First-principles data

Crystal, Space group, System, Theory, Remark, Result
Sn5GeSe6, C2/m, "(010) facet, 12.5 Å slab", r2SCAN, -, specific surface energy 0.14 J m-2
Si7C, Pm, "P substituting for Si (site 5 of 7), 7.14% P", PBEsol, -, D(E) averaged from about 0.4 eV below to about 0.4 eV above EF 0.198 states/eV per atom
CsGeSb, Cmc2_1, -, PBEsol, -, atomic volume 35.1 Å^3/atom
Sn3Si5Ge8, P3m1, "In(Si) (site 1 of 5), 1 out of 15", LDA, -, theoretical HOMO-LUMO energy gap ΔEHL 0.000 eV
Bi2Sn3As6, Cm, "Al(Sn) (site 3 of 3), 1 out of 9", PBEsol, doubtful, D(E) averaged from about 0.4 eV below to about 0.4 eV above EF 0.304 states/eV per atom
Ta3Ru4Al, P4/mmm, "Ge substituting for Al, 1 in 4", PBEsol, -, D(E) averaged from about 0.4 eV below to about 0.4 eV above EF 0.612 states/eV per atom
YCuSnS3, Ama2, -, HSE06, -, theoretical largest spacing between adjacent energy levels near the Fermi level 2.095 eV; theoretical HOMO-LUMO energy gap ΔEHL 2.095 eV
Sc2TiAs3, I4/mmm, "(110) surface, 8.0 Å film", WC, -, E_vac − EF 3.86 eV
Nb8Ge, Fmmm, "(110) facet, 8.3 Å slab", HSE06, doubtful: it includes the strain energy of another functional's geometry, specific surface energy 2.31 J m-2
MgHf3N4, Pm-3m, "V(N)^0 (next to 4 Hf and 2 Mg), 32 atoms per supercell, pure elements as reference", SCAN, doubtful: it includes the strain energy of another functional's geometry, defect formation enthalpy ΔHf 4.56 eV
Sn2F3Cl, P2_13, "V(Sn)^0 (site 1 of 2), 24 atoms per supercell, pure elements as reference", rMS-RPBEl, doubtful: it includes the strain energy of another functional's geometry, defect formation enthalpy ΔHf 1.63 eV
Ca3Pt7Zn2, C2/m, "V(Pt)^0 (7-fold site), 36-atom supercell", r2SCAN, -, D(E) averaged from about 0.4 eV below to about 0.4 eV above EF 0.455 states/eV per atom